Calculated properties

Within DFT (r2SCAN), LaYPd2As2O2 (P4mm) is found to have a calculated band gap of 0.00 eV.
Within DFT (r2SCAN), Sr2V2AsO3 (P4/nmm, #129) is found to have a maximum local moment m_max of 1.37 Bohr magnetons, a saturation magnetisation μ_0M_s of 0.00 T, an absolute spin polarisation at the Fermi level of 0.00 % and an energy advantage of parallel spin alignment over the best alternative arrangement of -60.6 meV per magnetic atom.